Calculated properties

Compound & Symmetry & System & Theory & Remark & Ionization potential [eV] \\
\hline
tetragonal Zr2N2O & I4/mmm & (100)-oriented surface, 10.0 Å film & r²SCAN+rVV10 & - & 4.83 \\
LaCuO3 & Pbcm & (110) surface, 7.6 Å film & r2SCAN meta-GGA & - & 4.39 \\
rhombohedral NaLuSe2 & R-3m & (11-20)-oriented surface, 10.0 Å film & r2SCAN meta-GGA & - & 4.92 \\
Tl3ClBr2 & Immm & (001) surface, 13.7 Å film & HSE06 hybrid DFT & - & 6.07 \\
trigonal AlSiO3 & P-31m & (10-10)-oriented surface, 12.3 Å film & HSE06 hybrid DFT & - & 6.69 \\
orthorhombic PdS2 & Pbca & sheet, 2 layers & DFT-LDA & - & 5.44 \\
rhombohedral Li2TlAsI6 & R-3 & (10-10)-oriented surface, 8.3 Å film & MS0 & - & 6.28 \\
α-cristobalite GeO2 & - & (100)-oriented surface, 5.0 Å film & r2SCAN meta-GGA & - & 8.74 \\
KHgTlTe & F-43m & (110) surface, 11.3 Å film & TASK & doubtful: the cells may differ in a second way, such as a distortion that only some of them made, so their differences needn't come from the stated change & 3.68 \\
monoclinic Ga3AlN2As2 & Cm & (010)-oriented surface, 3.5 Å film & HSE06 hybrid DFT & - & 5.92 \\
monoclinic AcLaS4 & Cm & (010)-oriented surface, 12.9 Å film & SCAN & - & 4.73 \\
YTaO4 & I41md & (110) surface, 4.9 Å film & r2SCAN meta-GGA & - & 7.92 \\
4H-Ge & - & (10-11)-oriented surface, 10.9 Å film, hydrogen-capped & WC & - & 4.28 \\
monoclinic ZrSnS4 & P21 & (100)-oriented surface, 18.7 Å film & HSE06 hybrid DFT & - & 7.10 \\
LiMgInO3 & Imm2 & (010) surface, 6.4 Å film & r2SCAN meta-GGA & - & 5.55 \\
rhombohedral KLiTlSb & R3m & (11-20)-oriented surface, 9.4 Å film & HSE06 hybrid DFT & - & 3.62 \\